amorphous InGaZnO<sub>4</sub> surface carrying 6.9 × 10¹⁴ OH/cm², band of the O-H stretch of hydrogen-bonded OH bonded to Si (one mode per cell) at the reacting site after the step O-Si(SiCl3)Cl2* + H2O → O-Si(SiCl3)Cl(OH)* + HCl (earlier: Si2Cl6 binds at O-H and loses Cl as HCl; SiCl3 = trichlorosilyl), slab model with a cell area of 1.2 nm² by r2SCAN+rVV10 (remark: one small patch, and a learned potential made the glass; the product may have lower forms) => ⟨d⟩ of the stretching bonds 0.997 Å, Cartesian force constant of the bonded pair projected onto the bond axis 33.9 eV/Å², HB length (H...O) 1.66 Å
α-cristobalite SiO2(101) with 4.9 single silanols per nm², band of the O-H stretch of OH bonded to Hf (the 2nd highest in wavenumber of 3 such; one mode per cell) at the reacting site before the step Hf-O-H* + ZnEt2 → Hf-O-ZnEt* + C2H6 (earlier: HfCl4 binds at O-H and loses Cl as HCl, then H2O replaces the grafted group's Cl with OH, releasing HCl (three times)), 1.6 nm² cell by rev-vdW-DF2 => ⟨d⟩ of the stretching bonds 0.969 Å
bare Mo(110) surface, band of the symmetric Mo-C stretch of C bonded to three Mo and O (one mode per cell) at the reacting site after the step W(CO)6 → W(CO)5* + CO*, slab model with a cell area of 1.1 nm² by r2SCAN+rVV10 (remark: the product may have lower forms) => ⟨d⟩ of the stretching bonds 2.106 Å, Cartesian force constant of the bonded pair projected onto the bond axis 9.7 eV/Å², share of the assigned vibration in the band 68 %
OH-terminated α-Al<sub>2</sub>O<sub>3</sub>(0001) with 15.3 bridging OH nm⁻², band of the Hf-O stretch of O bonded to two Al and Hf (mixed with the Al-O stretch of O bonded to two Al and Hf; one mode per cell) at the reacting site before the step O-HfCl3* + H2O → O-HfCl2(OH)* + HCl (earlier: HfCl4 binds at O-H and loses Cl as HCl), slab model with a cell area of 1.4 nm² by rev-vdW-DF2 => ⟨d⟩ of the stretching bonds 1.990 Å
bare Ir(111), band of the antisymmetric Si-C stretch of CH3 bonded to Si (mixed with the rock of CH3 bonded to Si; 2 modes per cell) at the reacting site before the step SiMe3* → SiMe2* + Me* (earlier: SiMe3(NMe2) dissociates at its bond to NMe2), 1.0 nm² cell by r2SCAN+rVV10 => ⟨d⟩ of the stretching bonds 1.888 Å, Cartesian force constant of the bonded pair projected onto the bond axis 13.1 eV/Å², share of the assigned vibration in the band 60 %
bare Ru(0001), band of the O-C stretch of CH3 bonded to O (one mode per cell) at the reacting site before the step OMe* + H* → MeOH (earlier: MeOH dissociates at a bond to H), 1.0 nm² cell by PBEsol => ⟨d⟩ of the stretching bonds 1.429 Å
Si(110) covered with hydrogen except at the reacting site, band of the Si-H stretch of SiH bonded to two Cl and Ge (one mode per cell) at the reacting site after the step SiHCl3(g) → SiHCl2* + Cl* (at two bonded surface atoms (bare Ge and bare Ge)), slab model with a cell area of 1.3 nm² by PBEsol (remark: the product may have lower forms) => ⟨d⟩ of the stretching bonds 1.491 Å
hydroxylated monoclinic HfO2(-111), with 2.3 terminal OH and 2.3 bridging OH per nm², band of the Ti-Cl stretch of Cl bonded to Ti (mixed with the antisymmetric Hf-O stretch of O bonded to three Hf and Ti; antisymmetric Hf-O stretch of OH bonded to two Hf; one mode per cell) at the reacting site after the step O-H* + TiCl4 → O-TiCl3* + HCl, 1.3 nm² cell by r2SCAN+rVV10 (remark: the product may have lower forms) => ⟨d⟩ of the stretching bonds 2.240 Å, Cartesian force constant of the bonded pair projected onto the bond axis 10.7 eV/Å²
clean monoclinic ZrO<sub>2</sub>(-111) surface, band of the antisymmetric Zr-O stretch of O bonded to Hf and three Zr (mixed with the Zr-O stretch of O bonded to Hf and two Zr; one mode per cell) at the reacting site after the step HfCl3* → HfCl2* + Cl* (earlier: HfCl4 dissociates at its bond to Cl), slab model with a cell area of 1.3 nm² by PBEsol (remark: the product may have lower forms) => ⟨d⟩ of the stretching bonds 2.348 Å
β-Si<sub>3</sub>N<sub>4</sub>(0001) (NH<sub>2</sub>: 6.0 nm⁻², NH: 6.0 nm⁻²), band of the N-H stretch of hydrogen-bonded NH2 bonded to Hf and Si (the lower in wavenumber of 2 such; one mode per cell) at the reacting site after the step N-HfCl3* + NH3 → N-HfCl2(NH2)* + HCl (earlier: HfCl4 binds at N-H and loses Cl as HCl), slab model with a cell area of 1.5 nm² by r2SCAN+rVV10 (remark: the product may have lower forms) => ⟨d⟩ of the stretching bonds 1.034 Å, Cartesian force constant of the bonded pair projected onto the bond axis 33.2 eV/Å², HB length (H...N) 2.00 Å
Si0.5Ge0.5(100)-(2×1), with one H on each dimer atom, band of the antisymmetric N-C stretch of CH3 bonded to N (3 modes per cell) at the reacting site after the step Si-H* + Hf(NMe2)4 → Si-Hf(NMe2)3* + HNMe2, 1.2 nm² cell by rev-vdW-DF2 (remark: one random arrangement of the alloy; the product may have lower forms) => ⟨d⟩ of the stretching bonds 1.452 Å